Simulation summary

PBEsol gives Y<sub>5</sub>P<sub>4</sub>Sb [R-3m] (-1.5% biaxial strain in the (10-10) plane) a density of states within about 0.2 eV of the Fermi level of 0.176 states/eV per atom, an energy relative to the unstrained cell of 5.464 meV/atom and a mean in-plane stress, positive in tension of -2.539 GPa.
HSE06 gives Mo<sub>3</sub>S<sub>5</sub>Te [P3m1] (remark: doubtful: it includes the strain energy of another functional's geometry) a formation energy of -0.49 eV per atom.
rev-vdW-DF2 predicts that Ti3VSe8 [P-3m1] has a net magnetic moment of 0.08 μB per atom.
r2SCAN gives PtCo<sub>5</sub>MoTi [Pmm2] a density of 11.11 g/cm³, a mean distance to the nearest neighbour of 2.501 Å, a lattice constant a of 3.579 Å, a lattice constant b of 3.637 Å, a lattice constant c of 7.277 Å and a mean distance from the Mo site to its 12 nearest neighbours of 2.548 Å.
LDA predicts that CrGeO<sub>3</sub> [Pmma] (spins ferromagnetic) has a net magnetic moment of 0.77 μB per atom.
OFR2 gives Ga<sub>2</sub>Au<sub>2</sub>CaSr [P-3m1] (remark: doubtful: the k-mesh, or the interpolation on it, may be too coarse) a density of states within about 0.2 eV of the Fermi level of 0.549 states/eV per atom.
LDA predicts that U<sub>2</sub>N<sub>2</sub>Te [I4/mmm] (+1.8% shear strain between [100] and [001]) has a theoretical band gap of 0.00 eV.
r2SCAN gives AlZn<sub>3</sub>La [I4mm] (+1.6% uniaxial strain along [110], other dimensions held) a mean distance to the nearest neighbour of 2.697 Å, a shortest distance from Al to its first shell of neighbours of 2.523 Å and a longest distance from Al to its first shell of neighbours of 2.583 Å.